Computed values

Formula	Case	Method	Remark	E_TS − E(separated reactants) [eV]	Activation energy from the adsorbed state [eV]	Shift of the transition-state energy by the inhibitor, inhibited less uninhibited surface, each at its best site [eV]	E(adsorbed products) − E(separated reactants) [eV]
pristine W(110)	reaction Hf(NMe2)4 → C8H23HfN4* + H* (by C-H scission; Hf(NMe2)4 = tetrakis(dimethylamido)hafnium) at a full inhibitor layer of aniline (bound by aniline → C6H6N* + ½ H2; 2.7 per nm²), less one molecule per cell,, 1.48 nm² surface unit cell	rev-vdW-DF2//r²SCAN+rVV10	not checked against measurements	-0.16	0.72	2.88	-1.37